Calculated properties

[DFT-PBEsol] (101)-oriented alpha-cristobalite SiO2 with 4.9 Q3 Si-OH surface sites per nm², band of the Hf-O stretch of O bonded to C and Hf (mixed with the rock of CH3 bonded to C; skeletal bend at CH bonded to two C and O; 2 modes per cell) at the reacting site after the step O-H* + Hf(OiPr)4 → O-Hf(OiPr)3* + iPrOH, cell area 1.6 nm² (remark: such values missed their lab check in r2SCAN+rVV10; another conformer than in r2SCAN+rVV10; the product may have lower forms): intensity-weighted harmonic frequency ΣI_iω_i/ΣI_i = 549 cm⁻¹
[r2SCAN on r2SCAN+rVV10 geometries] TiSi2O6 with an amorphous structure, reaction Si-O + NH3 → Si-NH2 + H-O of one molecule with one Si-O bond, at a representative 1.6 Å Si–O bond, with the attacked Si coordinated by 4 O, and the leaving O by 1 Si and 2 Ti at 100° and 151° to that bond (remark: not checked against measurements; a learned potential made the glass; other bonds change too; the search is unsure in glasses with a metal; includes a lasting rearrangement of the glass): reactant complex energy with respect to the isolated molecule and the empty glass = -0.11 eV
[DD-RSH-CAM] BN (space group F-43m), platinum interstitial (remark: a lower state may be missing; the guest may have taken a host atom's site; not converged with the cell's size; this method missed its lab check on levels): zero-phonon line for electron capture in charge state +1 = 3.40 eV, Franck-Condon shift dFC for capture of an electron by a center of charge +1 = 0.60 eV, mean phonon energy ħω for electron capture at q = +1 = 139 meV, classical CC-diagram barrier to nonradiative electron trapping by a defect of charge +1 = 3.30 eV, luminescence band maximum for radiative capture of an electron by the defect with charge +1 = 2.81 eV, PL FWHM (300 K, electron capture, initial charge +1) = 0.68 eV
[r2SCAN-D4//ωB97X-D3(BJ)] gas-phase dissociation BMe3(SMe2) → BMe3 + Me2S (remark: not checked against measurements): BDE at 0 K = 0.33 eV
[RPBE//rev-vdW-DF2] atomic H adsorbed on Si-terminated NbSi2(10-12) precovered with 5.2 I per nm², 1.53 nm² cell (remark: the same calculation in rev-vdW-DF2 missed its lab check on clean surfaces): formation energy relative to H2(g) = -0.17 eV, ΔE_ads relative to the clean surface (positive = weaker adsorption) = 0.14 eV
[PBEsol on HSE06 geometries] wurtzite AlN (space group P6_3mc), yttrium at the aluminum position, charge +1, spin 1/2, about Cs symmetry, nucleus: Al with 4 N at 1.85 to 1.96 Å, 1.96 Å from the atom with the most spin: e²qQ/h of ²⁷Al = 9.66 MHz, Voronoi spin population of the atom = 0.001 electrons
[DFT-HSE06] monoclinic Ga2O3, vanadium at the gallium position, Ga site in a shell of 6 O, mean radius 2.00 Å, charge states +1 and 0 with net moments of 1 μB and 2 μB respectively (remark: such barriers missed their lab check, and real ones can be far lower): ΔEb for electron capture, q = +1 (classical, from potential energy curves along the configuration coordinate) = 0.17 eV, activation barrier for capture of an electron at charge +1, Marcus model = 0.18 eV
[PBEsol on r2SCAN geometries] Ta (space group P4_2/mnm), rhodium diffusing interstitially (remark: the same calculation in r2SCAN missed its lab check): E_saddle,max − E_sub = 4.45 eV
[DFT-r2SCAN] TaTiN2 (space group I4_1/amd), O bound to the Ta vacancy, O environment Ti_1Ta_2N_3, one Ti transferred from an Ti site to an Ta site (remark: not checked against measurements; the real crystal is probably full of vacancies, unlike this ideal one; the lone vacancy reconstructs, with one Ti atom moved from its own site to a site of Ta): interstitial O–vacancy binding energy without zero-point correction (positive = attractive) = 0.80 eV, binding energy Eb between the vacancy and the O interstitial (zero-point vibrations included, positive if binding is favourable) = 0.81 eV
[DFT-r2SCAN] amorphous multicomponent oxide with In, Ga and Zn cations in a mole ratio of 2:3:1, O atom (neighbours Ga at 1.89 Å (which has 5 O), Zn at 2.12 Å (5 O), In at 2.24 Å (6 O), In at 2.33 Å (6 O)), defect-free, melt-quenched sample 3 (remark: not checked against measurements; a learned potential made the glass): ΔEB(O 1s, initial state) with respect to the pristine-film O average = -0.55 eV
[DFT-PBEsol] amorphous Al2O3 with 7.2 OH per nm², band of the bend of OH bonded to three Al (the higher in wavenumber of 2 such; one mode per cell) at the reacting site before the step O-H* + HfCl4 → O-HfCl3* + HCl, 1.1 nm² cell (remark: such values missed their lab check in r2SCAN+rVV10; one small patch, and a learned potential made the glass; other bonds also changed, which the equation doesn't show): wave number (harmonic) = 1399 cm⁻¹
[LAK on r2SCAN geometries] amorphous multicomponent oxide with In, Ga and Zn cations in a mole ratio of 1:1:2, O atom (bonded to 2 In and 2 Zn; 3.15 Å from the defect) at an O vacancy holding one H (charge -1; as H on metal; the missing O was bonded to 1 In, 1 Ga and 1 Zn; nearest metals Ga at 1.7 Å, In at 2.2 Å, Zn at 2.4 Å, Zn at 3.1 Å and Zn at 3.2 Å) (remark: such values missed their lab check; a learned potential made the glass; it may ionize in a larger cell; metals trap two of the electrons, and in HSE06 such forms are almost never as stable as charge +1): electric quadrupole coupling constant C_Q of the O-17 nucleus = 2.26 MHz
[r2SCAN+rVV10] isolated Ti adatom on Rh(111) under 1.5% biaxial compressive strain (remark: this method missed its lab check on metal adatoms; the slab's magnetism may be an artefact): adsorption energy relative to the free atom (negative = bound) = -6.126 eV
[r2SCAN+rVV10 on rescaled rev-vdW-DF2 geometries] single Zn_Ni substitutional defect in the first atomic layer of ferromagnetic Ni(100) (remark: the same calculation in rev-vdW-DF2 missed its lab check on pure metals): ΔE for host + Zn(s) → host with Zn replacing one Ni + Ni(s, ferromagnetic) = -0.99 eV, solute segregation energy (zero at the corresponding site 5.2 Å deep, negative where this site is more stable) = -0.59 eV
[DFT-r2SCAN] Ni2Al3 (space group P-3m1), O at a vacancy of Ni near Ni on Al's site, replacing one 1a Al atom (remark: not checked against measurements; it's magnetic in only some functionals): formation energy relative to that of off-center O on Al's site, at the 1a Al site = -1.30 eV
[DFT-HSE06] wurtzite GaN (space group P63mc), Al on Ga's site next to interstitial F, charge 0, spin 1/2, about Cs symmetry, nucleus: Ga with 4 N at 1.88 to 1.95 Å, 1.88 Å from the atom with the most spin (remark: this charge is never the stable one; the isotropic part lacks core polarization): ⁶⁹Ga principal hyperfine coupling constant (smallest in magnitude) = -103 MHz, gallium-69 hyperfine parameter along the principal axis of second-strongest coupling = -108 MHz, largest-magnitude principal value of the ⁶⁹Ga hyperfine tensor = -108 MHz
[DFT-HSE06] monoclinic HfO2 (space group P2_1/c), sulfur at the oxygen position neighboring tungsten at the hafnium position, charge +1, spin 1/2, on the O site with 4 Hf at a mean 2.20 Å, about C1 symmetry, nucleus: W with 6 O at 1.86 to 2.37 Å and 1 S at 2.27 Å, part of the defect and with the most spin (remark: transition-metal guests' couplings missed their lab check; much of the isotropic part may be the PAW potential's error; the PAW potential made test molecules' isotropic parts too large; the orbital term is left out, and may be large; the isotropic part lacks core polarization; in a test radical the isotropic part was over 25% off the all-electron value): ¹⁸³W hyperfine tensor principal value of smallest magnitude = -96.0 MHz, intermediate-magnitude principal value of A(¹⁸³W) = -190 MHz, ¹⁸³W principal hyperfine coupling constant of largest magnitude = -206 MHz
[HSE06 on r2SCAN+rVV10 geometries] Pca2₁ Hf0.5Zr0.5O2 with 12.5% Ce on the cation sites, (111)-oriented film at +2% epitaxial strain, biaxial, one Hf14Zr14Ce4O64 special quasirandom structure, uniform switching through the t-phase: calculated bandgap energy (at the transition state) = 3.97 eV
[r2SCAN on PBEsol geometries] Ti5Si3 (space group P6_3/mcm), random vacancies on the Ti sublattice, defect concentration 10% on the Ti sublattice, 6.2 per 100 sites overall, FM starting configuration (remark: this functional tends to overestimate metals' moments; relaxed without spin): N(EF) = 0.54 states/(eV atom)
[DFT-PBEsol] amorphous InGaZnO4 surface with 6.9 OH groups per nm², band of the bend of OH bonded to Ga and In (mixed with the scissor of SiH2 bonded to two O; the 2nd highest in wavenumber of 5 such; one mode per cell) at the reacting site after the step O-SiH2(NEt2)* + H2O → O-SiH2(OH)* + HNEt2 (earlier: SiH2(NEt2)2 binds at O-H and loses NEt2 as HNEt2), cell area 1.2 nm² (remark: not checked against measurements; one small patch, and a learned potential made the glass; the product may have lower forms): IR intensity per cell with the field normal to the surface = 0.0 km/mol
[PBE0-D3(BJ)//ωB97X-D3(BJ)] gas-phase dissociative electron attachment e⁻ + PtCl2(PMe3) → PtCl(PMe3) + Cl⁻ (remark: not checked against measurements; includes a large, rough spin-orbit shift): Eth (thermochemical, 0 K) = -0.05 eV
[ωB97M-V/SMD//B3LYP-D4] Ge(OH)F2-OSiH3 + H2O (aqueous Ge–O cleavage, SiGe oxide cluster model), +3 explicit H2O, pure H2O, associative (remark: this method missed its lab check; the change with temperature is unreliable): ΔG‡(80 °C, largest rise from reactants or any earlier minimum, incl. off-path) = 26.8 kJ mol⁻¹, log10 of the per-bond transition state theory rate in s⁻¹ at 80 °C in pure H2O = 8.9, ΔG‡(160 °C, largest rise from reactants or any earlier minimum, incl. off-path) = 38.9 kJ mol⁻¹, log10 of the per-bond transition state theory rate in s⁻¹ at 160 °C in pure H2O = 8.3
[LAK on r2SCAN geometries] amorphous multicomponent oxide with In, Ga and Zn cations in a mole ratio of 1:4:1, O atom (bonded to 1 In and 2 Ga; 3.93 Å from the defect) at interstitial H (charge -1; as a hydroxyl; nearest metals Ga at 2.5 Å, Ga at 2.6 Å, In at 2.8 Å, Ga at 2.8 Å and Ga at 3.6 Å) (remark: such values missed their lab check; a learned potential made the glass; metals trap two of the electrons, and in HSE06 such forms are almost never as stable as charge +1): electric quadrupole coupling constant C_Q of the O-17 nucleus = 3.08 MHz
[r2SCAN+rVV10] Zr2Al2O7 with an amorphous structure, reaction Al-O + HCl → Al-Cl + H-O of one molecule with one Al-O bond, at one 1.85 Å bond of the attacked AlO5 unit, selected for low transition-state energy, the leaving O bound to 1 Al and 3 Zr at 91°, 101° and 110° from the bond (remark: this method missed its lab check on reaction energies; a learned potential made the glass; other bonds change too; the search is unsure in glasses with a metal; the molecule falls apart with no barrier; the attacked bond doesn't fully break): ΔEr with respect to the isolated gas molecule and the empty glass host (exothermic if < 0) = 0.34 eV
[rev-vdW-DF2] surface step NH* + O* → OH* + N* over Co/Si-terminated CoSi2(110) (remark: not checked against measurements): reaction energy with each species adsorbed separately = 1.45 eV
[ωB97M-V/C-PCM//B3LYP-D4] cleavage of the Al-O bond in Al(OH)2(H2O)-OSi(OH)3 (a model cluster for Al silicate) by aqueous HF, plus 3 explicit H2O, etchant conc. 1 M, route beginning with attachment of the incoming group to the metal (remark: this method missed its lab check; includes the metal's uptake of water; the metal may hold too few waters; forms with a further bridge, which can be much lower, were left out): relative Gibbs energy of the post-reaction complex (25 °C, separated reactants as zero) = -39.9 kJ mol⁻¹
[r2SCAN ΔSCF] m-ZrO2, gallium at the zirconium position neighboring titanium at the zirconium position, charge -1, atom: O with 1 Ti at 1.99 Å, 2 Zr at 2.15 to 2.21 Å and 1 Ga at 2.47 Å, 2.0 Å from the defect (remark: such values missed their lab check): ΔEB(O 1s) relative to the same site in the perfect lattice = -0.58 eV, O 1s BE shift referenced to the mean over O sites in the pristine host = -0.35 eV, initial-state component of the oxygen 1s XPS chemical shift, referenced to the same crystallographic site in the defect-free host = -0.33 eV, screening contribution to the O 1s binding-energy shift with respect to the corresponding site in the pristine crystal = -0.25 eV
[r2SCAN+rVV10] ZrSiO4 with an amorphous structure, one triplet O2 molecule, at one cell's bottleneck, in a ring of 5 Zr, 4 Si and 9 O atoms, centred 2.01 Å from the nearest atom of the undisturbed glass, closest contact O to O 2.44 Å, at the transition state (remark: a learned potential made the glass; bonds of the glass change; the search can miss sites where the gas takes an electron or reacts): highest harmonic vibrational wavenumber of the guest in the rigid glass = 1610 cm⁻¹, ω_harm of the guest (2nd highest mode, fixed host) = 310 cm⁻¹, 3rd highest harmonic frequency of the guest (host atoms fixed) = 200 cm⁻¹, 4th largest harmonic wavenumber of the guest species with the host immobilized = 180 cm⁻¹, 5th largest harmonic wavenumber of the guest species with the host immobilized = 120 cm⁻¹
[r2SCAN+rVV10] Na2Si2O5 with an amorphous structure, reaction Na-O + NH3 → Na-NH2 + H-O of one molecule with one Na-O bond, a single representative Na–O bond, 2.24 Å, whose attacked Na has 5 O nearest neighbours and whose leaving O has 1 Si and 3 Na at angles of 86°, 116° and 120° to it, with the molecule next to the bond prior to reaction (remark: a learned potential made the glass; other bonds change too): Bader effective charge of the Na being attacked = 0.87 e, atoms-in-molecules (AIM) net charge of the leaving oxygen = -1.60 e, Bader charge of the molecule-derived N = -1.36 e, net Bader charge on the transferring H = 0.45 e
[r2SCAN+rVV10] SiC (4H polytype, (0001) surface, each top Si singly H-terminated), etch step (*C)SiF3 + HF(g) → *CH + SiF4(g) (HF breaking the last Si-C back bond; once the site has reacted with 2 HF), 0.98 nm² surface cell (remark: on the hexagonally stacked one of this polytype's two terraces): zero-point vibrational energy (ZPVE) correction to the pre-reaction adsorption energy = 0.05 eV
[r2SCAN+rVV10//rev-vdW-DF2] AlHF* → AlH* + F* on Al/Ru-terminated RuAl(110) (remark: this method puts whole depositions too far uphill; the slab's lower magnetic state isn't used): reaction energy with each species adsorbed separately = 1.51 eV
[a mean-field microkinetic model on rev-vdW-DF2 (worse than guessing on published processes)] thermal ALD of ZrSi2 on ZrSi2(021) with Si termination (lattice axes c < a < b), ZrI4 then Si3H8, doses: 10 Pa for 2 s then 100 Pa for 10 s, with 5 s purges (remark: this model missed its lab check; some by-products' volatility is assumed; self-limited growth): net number of Si atoms deposited per unit area per cycle at 300 °C = 0.41 atoms/nm², net number of Zr atoms deposited per unit area per cycle at 300 °C = 0.20 atoms/nm², net number of Si atoms deposited per unit area per cycle at 400 °C = 3.2 atoms/nm², net number of Zr atoms deposited per unit area per cycle at 400 °C = 1.6 atoms/nm²